DFT results

a-InGaZnO (In:Ga:Zn = 2:1:2), O atom (bonded to 2 In and 1 Ga; to 2 In, 1 Ga and 1 Zn without the defect; 2.61 Å from the defect) at an O vacancy (charge 0; the missing O was bonded to 1 In, 1 Ga and 1 Zn; nearest metals Zn at 1.7 Å, In at 1.8 Å, Ga at 2.4 Å, Zn at 2.9 Å and In at 3.2 Å)
functional: LAK on r²SCAN geometries
remark: such values missed their lab check; a learned potential made the glass
¹⁷O C_Q: 2.41 MHz